Calculated properties

| crystal | system | functional | remark | result |
|---|---|---|---|---|
| bare W(110) slab | reaction Mo(NMe2)4 → C8H23MoN4* + H* (by C-H scission; Mo(NMe2)4 = tetrakis(dimethylamido)molybdenum) at a full inhibitor layer of acetylacetone (enol) (bound by Hacac → C5H7O2* + ½ H2; 2.7 per nm²), 1.48 nm² surface unit cell, gas-phase pressure of 10 Pa | transition-state theory on optB88-vdW//r2SCAN+rVV10 | not checked against measurements; a product has no bond to the surface, and might desorb; with estimated vibrations | log10 of the reverse rate constant in s⁻¹ at 250 °C 0.2 |
| bare Ru(0001) slab | reaction HfI4 → HfI3* + I* at a full inhibitor layer of ethanol (bound by EtOH → C2H5O* + ½ H2; 5.7 per nm²), 1.57 nm² surface unit cell, gas-phase pressure of 10 Pa | transition-state theory on optB88-vdW//r2SCAN+rVV10 | not checked against measurements; a product has no bond to the surface, and might desorb; from a constrained structure, not a true saddle; includes a rearrangement of the surface; other bonds change too; the inhibitors move aside, over an unknown barrier; the top may be a constrained point on the way into the layer; with estimated vibrations | log10 of the reverse rate constant in s⁻¹ at 250 °C -26.7 |
| amorphous Al2O3 film surface with an areal OH density of 7.2/nm² | reaction OH* + PhCOOH → C7H5O2* + H2O (PhCOOH = benzoic acid), 1.11 nm² surface unit cell, gas-phase pressure of 10 Pa | transition-state theory on optB88-vdW//r2SCAN+rVV10 | r2SCAN+rVV10 missed its lab check on sticking probabilities; a lower path may exist; an unconfirmed saddle; one patch of a glass that a learned potential made; the slab has a lower form; with estimated vibrations | log10 of the reverse rate constant in s⁻¹ at 250 °C 12.1; log10 γ (γ = reaction probability per collision) at 250 °C 0.0 |
| bare TiN(100) surface | reaction [C2H3O2]* + WCl5 → Cl* + [C2H3O2]WCl4* at a full inhibitor layer of acetic acid (bound by AcOH → C2H3O2* + ½ H2; 5.6 per nm²), 1.78 nm² surface unit cell, gas-phase pressure of 10 Pa | transition-state theory on rev-vdW-DF2//r2SCAN+rVV10 | not checked against measurements; an unconfirmed saddle; each molecule is taken to wait as the bound ion; in the adsorbed product the ligand only bridges to the surface; with estimated vibrations | log10 of the reverse rate constant in s⁻¹ at 400 °C 10.4 |
| amorphous HfO2 with 6.7 OH per nm² | reaction O-H* + HfCp(NMe2)3 → O-Hf(C5H5)(NMe2)2* + HNMe2 (HfCp(NMe2)3 = (cyclopentadienyl)tris(dimethylamido)hafnium) at a full inhibitor layer of methanethiol (bound by MeSH + OH* → CH3S* + H2O; 3.3 per nm²), less one molecule per cell,, 1.19 nm² cell, gas at 10 Pa | transition-state theory on HSE06-D3(BJ)//r2SCAN+rVV10 | not checked against measurements; a spectator ligand has slipped on or left its metal; one patch of a glass that a learned potential made; with estimated vibrations | log10 of the reverse rate constant in s⁻¹ at 250 °C 10.4 |
| bare Mo(110) slab | reaction MoCl5 → MoCl4* + Cl* at a full inhibitor layer of 3-hexyne (bound by hexyne → C6H9* + ½ H2; 3.3 per nm²), 1.54 nm² surface unit cell, gas-phase pressure of 10 Pa | transition-state theory on optB88-vdW//r2SCAN+rVV10 | not checked against measurements; a product has no bond to the surface, and might desorb; each molecule is taken to wait as the bound ion; from a constrained structure, not a true saddle; the top may be a constrained point on the way into the layer; with estimated vibrations | log10 of the reverse rate constant in s⁻¹ at 400 °C 5.4 |